CdTl2SiSe4 (space group I-42m); r2SCAN+rVV10; shortest Si–Se bond length 2.30 Å; shortest Cd–Se bond length 2.68 Å; shortest Tl–Se bond length 3.30 Å
Al2PdRh (space group P4/mmm); DFT-r2SCAN; ρλ along the worst axis 17.8 ×10⁻¹⁶ Ω m²
BeCdSe2 (space group P-4m2); DFT-r2SCAN; me* (DOS) 0.18 m_e; 300 K effective density of conduction-band states NC 1.9e+18 cm⁻³; splitting between the lowest and second-lowest conduction bands 1.27 eV; hole eff. mass 0.64 m_e; density of states effective mass of holes 1.4 m_e; effective valence band density of states (300 K) 4.1e+19 cm⁻³
Ir6LaGe4 (space group P-6m2); DFT-r2SCAN; atomic volume 16.0 Å³/atom
PaOI3 (space group C2/m); r2SCAN+rVV10; EFG tensor eigenvalue Vzz for Pa -28.1 ×10²¹ V/m²; quadrupole asymmetry parameter for protactinium 0.26; EFG tensor eigenvalue Vzz for O 0.32 ×10²¹ V/m²; quadrupole asymmetry parameter for oxygen 0.99; O NQCC (absolute value) 0.199 MHz; highest O NQR frequency 0.053 MHz
C9H10NO9Tb (space group P-1); r2SCAN+rVV10; bulk modulus B 20 GPa
Ga8Ir3Dy3 (space group Immm), Mössbauer signal from 193Ir nuclei; DFT-r2SCAN; average isomer shift relative to Ir metal -0.22 mm/s
MnTh2N3 (space group Immm); DFT-r2SCAN; net spin moment 0.00 Bohr magnetons per atom
orthorhombic Ta2Bi2SrO9 (space group Cmc2_1); DFT-r2SCAN; number of electrons in occupied 6s states per Bi atom 1.8; occupied Bi 6s band center relative to the valence band maximum -7.83 eV; number of electrons in occupied 6p states per Bi atom 1.3; occupied Bi 6p band center relative to the valence band maximum -3.10 eV; number of electrons in occupied 5d states per Ta atom 2.3; occupied Ta 5d band center relative to the valence band maximum -3.73 eV
Pd5Sb (space group C2/m); DFT-r2SCAN; intraband plasma frequency 4.81 eV; rms band velocity at the Fermi level 5.33 ×10⁵ m/s; ρλ 11.9 ×10⁻¹⁶ Ω m²; min. plasma freq. 4.38 eV; highest plasma frequency ωp in any direction 5.28 eV; best-axis ρλ 10.1 ×10⁻¹⁶ Ω m²
In3SbTe2 (space group P-3m1); r2SCAN+rVV10; unscreened Drude plasma energy 5.75 eV; position of the lowest plasmon resonance 14.18 eV; solar absorptance αs (opaque) 40 %; fraction of daylight transmitted by a 10-nm-thick film 15 %; spectral extent of optical hyperbolicity 0.00 eV; mean interband ε″ (800–2500 nm) 13
Zn4Au3Cu2 (space group C2/m); DFT-r2SCAN; ε″ (interband, 0.5 eV) 73; ε″ (interband, 0.75 eV) 50; ε″ (interband, 1 eV) 32; ε″ (interband, 1.25 eV) 18; ε″ (interband, 1.5 eV) 11; ε″ (interband, 2 eV) 11
PdCu5Cl12 (space group P-1); r2SCAN+rVV10; net spin moment 0.00 Bohr magnetons per atom
Bi3MnO6 (space group Cmc21); DFT-HSE06; calculated min. direct gap 1.92 eV; bandgap calculated with spin–orbit coupling (SOC) 1.86 eV
Sc7NBr12 (space group R-3); r2SCAN+rVV10; K/μ 1.35; longitudinal sound velocity 3.80 km/s; transverse speed of sound 2.32 km/s; mean sound speed 2.56 km/s; ΘD 263 K; minimum lattice contribution to the thermal conductivity 0.56 W/m-K
Fe3V4Sc2C3 (space group C2/c); DFT-r2SCAN; calculated energy gap 0.00 eV
CuNaC2 (space group P4/mmm); DFT-r2SCAN; atomic volume 17.0 Å³/atom
PdAu5Zn6 (space group Immm); DFT-r2SCAN; C_abs/V of a small sphere in water (400–700 nm) 24 μm²/μm³; C_abs/V of a small sphere in water (700–1350 nm) 0.87 μm²/μm³
Sc3SiC (space group Cmcm); DFT-r2SCAN; Sc 3d projected DOS at the Fermi level (states/eV per Sc atom) 0.59; Si 3p projected DOS at the Fermi level (states/eV per Si atom) 0.14; C 2p projected DOS at the Fermi level (states/eV per C atom) 0.050
Zr3NiRh2Al3 (space group P-62m); DFT-r2SCAN; ε′(633 nm) 5.8; imaginary dielectric function ε2(633 nm) 28
C14H17N3O4 (space group P-1); r2SCAN+rVV10; me* (DOS) 6.5 m_e; 300 K effective density of conduction-band states NC 4.1e+20 cm⁻³; splitting between the lowest and second-lowest conduction bands 0.10 eV; hole eff. mass 30 m_e; density of states effective mass of holes 13 m_e; effective valence band density of states (300 K) 1.2e+21 cm⁻³
Ac3TaO7 (space group Cmcm); DFT-r2SCAN; formation energy relative to the convex hull 0.0 meV/atom; cohesive energy per atom 7.09 eV per atom; density ρ 9.05 g/cm³; formation energy with SOC -3.594 eV per atom
Co2TmSi2 (space group I4/mmm); DFT-r2SCAN; ε″ (interband, 0.5 eV) 46; ε″ (interband, 0.75 eV) 48; ε″ (interband, 1 eV) 30; ε″ (interband, 1.25 eV) 23; ε″ (interband, 1.5 eV) 18; ε″ (interband, 2 eV) 14
Al2Mo5V (space group P-4m2); DFT-r2SCAN; atomic volume 14.9 Å³/atom